rhombohedral InAlSe<sub>2</sub> (space group R3m) was studied in vdW-DF, where its calculated band gap equals 0.00 eV.
monoclinic Ti<sub>3</sub>Co<sub>2</sub>O<sub>8</sub> (space group C2/m) was studied in SevenNet-l3i5 (machine-learned potential), where its lowest optical phonon at the zone centre (negative if imaginary) equals 21.75 cm⁻¹.
3R-WS<sub>2</sub> (+1.5% shear strain between [1-100] and [11-20]) was studied in r2SCAN+D3(BJ) (remark: doubtful), where its electron effective mass equals 0.57 m_e.
Within PET-OMat-S (machine-learned potential), CuAg3 (space group Pm-3m) is found to have a lowest optical phonon at the zone centre (negative if imaginary) of 99.38 cm⁻¹.
Within PBEsol+DMFT, cubic PtFeTaTi (space group F-43m) (on the lattice of TiTaFeCo) is found to have a largest lasting moment of a d shell in the paramagnet of 1.123 μB, a largest instantaneous moment of a d shell of 1.965 μB and a mass enhancement of the quasiparticles of 2.137.
Within HSE06+D3, CAsF5N2OSe2 (space group P21/c) (on the lattice of CAsF5N2OS2) is found to have a calculated band gap of 3.26 eV.
Within optB88-vdW, IrNi6AgAl8 (space group Cmmm) is found to have a density of states within about 0.4 eV of the Fermi level of 0.387 states/eV per atom.
Within LC-ωPBE, trigonal PbCa<sub>2</sub>O<sub>3</sub> (space group P-3m1) is found to have a calculated smallest direct gap of 7.806 eV.
Within HSE, orthorhombic ZrUCsTe<sub>5</sub> (space group Pmma) is found to have a calculated band gap of 0.00 eV.
Within MACE-MPA-0 (machine-learned potential), cubic NiV<sub>3</sub>N (space group Pm-3m) (on the lattice of V3PtN) is found to have a longitudinal speed of sound in a polycrystal of 6.947 km/s, a transverse speed of sound in a polycrystal of 3.643 km/s and an elastic Debye temperature of 528.0 K.
Within r²SCAN, SrCoNiP2 (space group C2) is found to have a calculated band gap of 0.00 eV.
monoclinic Cd<sub>2</sub>Cu<sub>2</sub>Cs<sub>2</sub>Se<sub>3</sub>S (space group Cm) was studied in DFT-LDA, where its calculated smallest direct gap equals 1.803 eV.
Within RPA@r2SCAN, Cu3VO4 (space group I-42m) is found to have a formation energy of -1.28 eV/atom.
NaZn2AlSe4 (space group Fmm2) was studied in N12, where its volume equals 24.2 Å³/atom.
Within r2SCAN+rVV10, tetragonal Ir<sub>3</sub>Pd<sub>3</sub>Ta<sub>2</sub>Mg<sub>4</sub> (space group P4/mmm) is found to have a calculated band gap of 0.00 eV.
tetragonal Pt<sub>6</sub>RhMn (space group I4/mmm) was studied in GGA-PBEsol, where its calculated band gap equals 0.00 eV.